Computed values

Calculations on PbRuO₃ (space group P2₁/m) (at 8 GPa) with HSE06+D3 yield a lattice constant a of 6.292 Å, a lattice constant b of 3.120 Å, a lattice constant c of 6.427 Å, a density of 9.720 g/cm³, a mean distance to the nearest neighbour of 2.014 Å and a shortest distance from Pb to its first shell of neighbours of 2.301 Å.
Calculations on CrFe2Ni5 (space group I4/mmm) (-1% biaxial strain in the (001) plane) with MEAM (force field) yield an energy relative to the unstrained cell of 1.841 meV/atom and a mean in-plane stress, positive in tension of -2.625 GPa.
With PBEsol, we obtain for RuIn₃ (space group P4₂/mnm) (+3% equibiaxial strain in (110), other strain components zero) a mean in-plane stress, positive in tension of 5.662 GPa.
With RPA@r²SCAN, we obtain for V₂InN (space group R3m) a formation energy of -0.61 eV/atom.
Calculations on Ti₅Ir (space group Cmmm) with LDA (VWN) (remark: doubtful: it includes the strain energy of another functional's geometry) yield an energy relative to the C2/m structure of -6.24 meV/atom.
Calculations on Mo₄TiSTe₉ (space group Cm) with r²SCAN+rVV10 yield a formation energy of -0.43 eV/atom.
With PBEsol, we obtain for Na₂LiBi₃ZrS₈ (space group C2/m) an electron effective mass of 0.43 m_e.
Calculations on Ba₈Cu₃Au₃Zn₂ (space group Fmm2) (ordered Fmm2 structure with 100% unlike-atom pairs) with r2SCAN yield a lattice constant a of 9.297 Å, a lattice constant b of 9.316 Å, a lattice constant c of 25.11 Å, a density of 6.142 g/cm³ and a mean distance to the nearest neighbour of 3.008 Å.
Calculations on C6H12Cl2HgN4S3 (space group P-1) with r²SCAN+rVV10 yield a computed band gap of 2.36 eV.
With rev-vdW-DF2, we obtain for ordered W₀.₅Mo₀.₅Te₂ (space group Cmm2) an electron effective mass of 0.54 m_e.
With Stillinger-Weber (force field), we obtain for Hg₃Zn₄Te₇ (space group R3m) (biaxially strained by -4.5% in the (0001) plane) a volume of 29.0 Å³/atom.
With HSE06+D3(BJ), we obtain for C₂₀H₁₀N₄S₂ (space group P1̄) a volume of 11.1 Å³/atom.
With LDA, we obtain for Cd₃GeS₃Te (space group Amm2) an electron effective mass of 0.36 m_e.
Calculations on Ta₄CrFe₃ (space group I4/mmm) (ordered I4/mmm structure with 42% unlike-atom pairs) with r2SCAN (remark: doubtful) yield a volume of 14.4 Å³/atom.
With PET-OMat-S (machine-learned potential), we obtain for PtAg₃ (space group I4/mmm) (at the lattice parameters of PtZn₃) a shear modulus (Hill average) of 58.98 GPa, a Young's modulus (Hill average) of 165.4 GPa, an elastic constant C11 of 329.3 GPa, an elastic constant C12 of 309.5 GPa, an elastic constant C13 of 232.8 GPa and an elastic constant C33 of 335.3 GPa.
Calculations on α-CsPbCl₃ (-3% equibiaxial strain in (001), other strain components zero) with PBEsol yield a lowest optical phonon at the zone centre (negative if imaginary) of -30.65 cm⁻¹.